According to HISS, As<sub>2</sub>CaMn<sub>2</sub> [P-3m1] (under biaxial strain of +3% in the (0001) plane) (remark: not the ground state) has a lowest zone-center optical phonon frequency (negative if imaginary) of 93.15 cm^-1.
At the r²SCAN level, Ba2Zn4Bi3P [C222] (+3% biaxial strain in the (001) plane) shows an average in-plane stress (tensile positive) of 2.193 GPa.
At the LDA level, BrI<sub>3</sub>Mg<sub>2</sub> [Pm] (+3% uniaxial deformation along [010], cell otherwise fixed) shows a lowest zone-center optical phonon frequency (negative if imaginary) of 63.32 cm^-1.
At the r²SCAN+rVV10 level, AgCaNi [Imma] shows a density of electronic states g(E) within roughly 0.2 eV on either side of the Fermi level of 0.452 states/eV per atom.
According to PET-OMat-S (machine-learned potential), HgSeSnTe [P3m1] has a lowest zone-center optical phonon frequency (negative if imaginary) of 14.50 cm^-1.
According to PBEsol, Ba2SrNAs [P4/mmm] has a single-crystal elastic constant C44 of 30.76 GPa, a Poisson's ratio ν<sub>H</sub> in the Hill approximation of 0.225, a polycrystalline longitudinal sound velocity of 4.052 km s⁻¹, a polycrystalline shear wave velocity of 2.413 km s⁻¹ and a θ<sub>D</sub> from the mean sound velocity of 258.8 K.
According to SevenNet-l3i5 (machine-learned potential), CuLa<sub>2</sub>Si<sub>2</sub>Zn [Amm2] has an average volume per atom of 22 Å^3/atom.
According to optB88-vdW, H<sub>4</sub>PtSr<sub>2</sub> [I4/mmm] (under biaxial strain of -2% in the (001) plane) has an average volume per atom of 14 Å^3/atom.
According to PBEsol, AsB<sub>2</sub>Bi [P-4m2] (in the unit cell of B<sub>2</sub>AsSb) has a theoretical energy band gap of 0.2 eV.
At the HSE06 level, As<sub>2</sub>CuO<sub>2</sub>Y<sub>2</sub>Zn [P-4m2] (under biaxial strain of +1.6% in the (110) plane) shows a theoretical energy band gap of 0.0 eV.
According to PET-OMat-S (machine-learned potential), CuGaZn [P-62m] has a G<sub>Hill</sub> of 21.27 GPa, an E<sub>VRH</sub> of 58.60 GPa, a single-crystal elastic constant C11 of 134.2 GPa, a single-crystal elastic constant C12 of 69.70 GPa, a single-crystal elastic constant C13 of 58.34 GPa and a single-crystal elastic constant C33 of 94.82 GPa.
According to PBEsol, S<sub>4</sub>TeZn<sub>5</sub> [I-4] has an average ε<sub>∞</sub> of 6.778, a polarization-averaged long-wavelength refractive index of 2.603 and a birefringence (n<sub>e</sub> − n<sub>o</sub>) of -0.009.